FePt$_{2}$Hg(110) surface (space group P4/mmm), film thickness 8.1 Å / DFT-PBE / magnetic moment per atom 0.93 μ_B/atom
FeCoNi(010) surface (space group Imm2), film thickness 8.8 Å / DFT-PBEsol / magnetic moment per atom 1.72 μ_B/atom
alpha-Co(0001) surface, film thickness 14.1 Å / DFT-PBEsol / magnetic moment per atom 1.66 μ_B/atom
B2 CoFe(110) surface (space group Pm$\bar{3}$m), film thickness 16.1 Å / optB88-vdW / magnetic moment per atom 2.23 μ_B/atom
Pb2NiWO6 (space group Fm-3m) / hybrid DFT (HSE06) / magnetic moment per atom 0.20 μ_B/atom
Hf$_{4}$TiCrC$_{2}$N$_{4}$ (space group Amm2) / DFT-PBE (remark: doubtful) / magnetic moment per atom 0.20 μ_B/atom
NbFeCoSi (space group F$\bar{4}$3m) / DFT-PBE / magnetic moment per atom 0.49 μ_B/atom
Mn$_{2}$CuAl(110) surface (space group Pmmm), film thickness 6.4 Å / DFT-PBEsol / magnetic moment per atom 1.62 μ_B/atom
Co$_{3}$Fe(111) surface (space group Pm$\bar{3}$m), film thickness 8.0 Å / DFT-PBEsol / magnetic moment per atom 1.89 μ_B/atom
CoNiCuSn (space group P21/m), (010) surface, 4.3 Å film / DFT (r2SCAN) / magnetic moment per atom 0.55 μ_B/atom
D03 Mn$_{3}$Si(110) surface, film thickness 7.9 Å / DFT (r2SCAN) (remark: doubtful) / magnetic moment per atom 1.70 μ_B/atom
RuCoSi$_{2}$(100) surface (space group P2$_{1}$), film thickness 4.6 Å / DFT-PBE / magnetic moment per atom 0.13 μ_B/atom
FeNi$_{2}$Zn (space group Pmmm) / DFT-PBE / magnetic moment per atom 0.89 μ_B/atom
Ba2ReGeO6 (space group P-3m1) / DFT-PBE / magnetic moment per atom 0.28 μ_B/atom
TiVO$_{4}$(100) surface (space group Cmmm), film thickness 12.8 Å / DFT-PBEsol / magnetic moment per atom 0.17 μ_B/atom
L10 NiPt(110) surface (space group P4/mmm), film thickness 5.8 Å / DFT-PBE / magnetic moment per atom 0.59 μ_B/atom
LiCoF$_{4}$(010) surface (space group P2$_{1}$/c), film thickness 9.6 Å / DFT (r2SCAN) (remark: not the ground state) / magnetic moment per atom 0.67 μ_B/atom
Co$_{2}$CrSi Heusler alloy(110) surface, film thickness 8.0 Å / DFT (r2SCAN) / magnetic moment per atom 1.01 μ_B/atom
PdNi$_{2}$(101) surface (space group I4/mmm), film thickness 7.7 Å / DFT-PBE / magnetic moment per atom 0.59 μ_B/atom
L10 CoNi (space group P4/mmm), (110) surface, 5.1 Å film / DFT-PBEsol / magnetic moment per atom 1.27 μ_B/atom
VNbO$_{4}$ (space group Imm2) / HSE06+D3(BJ) / magnetic moment per atom 0.33 μ_B/atom
Fe$_{3}$Sn, (0001)-oriented slab, with a thickness of about 8 Å / DFT-PBEsol / magnetic moment per atom 1.68 μ_B/atom
Na$_{2}$ReBr$_{6}$, isolated sheet / DFT (r2SCAN) / magnetic moment per atom 0.33 μ_B/atom
CrIBr$_{2}$, isolated sheet / DFT-PBEsol / magnetic moment per atom 0.75 μ_B/atom
CrTi$_{3}$ZrN$_{5}$ (space group I4mm) / DFT (r2SCAN) / magnetic moment per atom 0.25 μ_B/atom
CoPdNi(11$\bar{2}$0) surface (space group P3m1), film thickness 5.3 Å / DFT (r2SCAN) / magnetic moment per atom 1.01 μ_B/atom
NiFe(10$\bar{1}$0) surface (space group R$\bar{3}$m), film thickness 5.0 Å / DFT-PBEsol / magnetic moment per atom 1.74 μ_B/atom
CaEu(11$\bar{2}$0) surface (space group P$\bar{6}$m2), film thickness 7.8 Å / DFT-PBE (remark: doubtful) / magnetic moment per atom 3.72 μ_B/atom
H4MnO2Cl2 (space group C2/m) / optB86b-vdW (remark: not the ground state) / magnetic moment per atom 0.56 μ_B/atom
mattagamite (CoTe$_{2}$) / hybrid DFT (HSE06) / magnetic moment per atom 0.33 μ_B/atom
Mg$_{3}$CuCl$_{8}$ (space group P2/m), isolated sheet, 2 layers thick / PBE+D3(BJ) / magnetic moment per atom 0.08 μ_B/atom
FeCoB$_{2}$(010) surface (space group Pmc2$_{1}$), film thickness 11.8 Å / DFT (LDA) / magnetic moment per atom 0.35 μ_B/atom